DFT results

## zinc-blende aluminum phosphide (F-43m, No. 216), S_P
DFT (r2SCAN) results
Bader charge of the S atom (defect charge +1): -1.66 e

## arsenic triselenide (C2/m, No. 12), S_Se, 4i lattice site, nearest-neighbour shell of 3 As atoms, mean separation 2.64 Å
r2SCAN+rVV10 results
Bader charge of the S atom (defect charge 0): -0.63 e
Bader charge of the S atom (defect charge -2): -0.70 e

## rutile SnO2 (P42/mnm), S on O's site
DFT (r2SCAN) results
Bader charge of the S atom (defect charge +6): 2.56 e
Bader charge of the S atom (defect charge +4): 1.21 e
Bader charge of the S atom (defect charge 0): -0.93 e

## C-type dysprosium oxide, S_O
DFT (r2SCAN) results
Bader charge of the S atom (defect charge +6): 2.55 e
Bader charge of the S atom (defect charge +4): 0.96 e
Bader charge of the S atom (defect charge +2): -0.30 e
Bader charge of the S atom (defect charge 0): -1.29 e
Bader charge of the S atom (defect charge -1): -1.31 e

## α-gallium oxide (R-3c, No. 167), S_O
DFT (r2SCAN) results
remark: this charge state isn't settled
Bader charge of the S atom (defect charge +6): 2.60 e
Bader charge of the S atom (defect charge +5): 1.85 e
Bader charge of the S atom (defect charge 0): -0.99 e

## zirconia (Pca2_1, No. 29), S_O, at the 4a Wyckoff position with 3 Zr + 1 O neighbours, average distance 2.23 Å
DFT (r2SCAN) results
remark: this charge state isn't settled
Bader charge of the S atom (defect charge -2): -1.15 e

## α-silicon nitride (P31c, No. 159), S_N, substitutional on Wyckoff letter c (multiplicity 6), silicon coordination number 3, mean neighbour distance 1.73 Å
DFT (r2SCAN) results
remark: this charge state isn't settled
Bader charge of the S atom (defect charge +1): -1.58 e
Bader charge of the S atom (defect charge -1): -1.54 e
Bader charge of the S atom (defect charge -2): -1.44 e
Bader charge of the S atom (defect charge -3): -1.37 e

## 4H-silicon carbide, S_C, Wyckoff 2b site, 4-fold coordinated by Si, mean neighbour distance 1.88 Å
DFT (r2SCAN) results
remark: this charge state isn't settled
Bader charge of the S atom (defect charge +2): -1.66 e
Bader charge of the S atom (defect charge 0): -1.61 e

## alpha-NbO2 (I41/a), S on O's site, on the 16f site with 3 Nb neighbours at a mean 2.04 Å
DFT (r2SCAN) results
remark: this charge state isn't settled
Bader charge of the S atom (defect charge +2): -0.92 e